Simulation summary

| compound | case | functional | remark | result |
|---|---|---|---|---|
| N2H4* + F* → NH2NH* + HF* step on the (111) surface of Mo | - | harmonic transition-state theory on optB88-vdW//rev-vdW-DF2 | the same calculation in rev-vdW-DF2 missed its lab check on barriers; a lower minimum lies just before the saddle | common logarithm of the rate constant of the forward reaction in s⁻¹ per site, at 200 °C and unit coverages 6.8; common logarithm of the rate constant of the forward reaction in s⁻¹ per site, at 300 °C and unit coverages 7.9; common logarithm of the rate constant of the forward reaction in s⁻¹ per site, at 400 °C and unit coverages 8.6 |
| addition reaction MoO2Br2 + NH3 → MoO(NH2)(OH)Br2 in the gas phase | - | ωB97X-D3(BJ) | - | entropy of activation at 298 K and 1 bar (singlet pathway, from separated reactants) -150.9 J/(mol K); zero-point energy correction to the activation enthalpy from separated reactants (singlet pathway) -1.4 kJ mol⁻¹ |
| two-atom system of uncharged C and Nb in free space | lowest-lying electronic state obtained | scalar-relativistic r2SCAN | - | energy gap between the two lowest electronic configurations found at 0.25 Å 0.29 eV; energy gap between the two lowest electronic configurations found at 0.3 Å 0.26 eV; energy gap between the two lowest electronic configurations found at 0.35 Å 0.35 eV; energy gap between the two lowest electronic configurations found at 0.4 Å 0.22 eV; energy gap between the two lowest electronic configurations found at 0.45 Å 0.15 eV; energy gap between the two lowest electronic configurations found at 0.5 Å 0.17 eV |
| In-Ga-Zn oxide (amorphous, 2:1:3 metal atomic ratio) | O atom (bonded to 1 In, 1 Ga and 2 Zn; 3.14 Å from the defect) at interstitial H (charge -1; as H on metal; nearest metals Ga at 1.6 Å, Ga at 2.0 Å, Zn at 2.6 Å, Zn at 3.1 Å and In at 3.3 Å) | r2SCAN meta-GGA | such values missed their lab check; a learned potential made the glass; usually not the lowest form at this charge; the sign means little, as η is near 1 | C_Q(¹⁷O) 4.25 MHz; quadrupolar asymmetry 0.93 |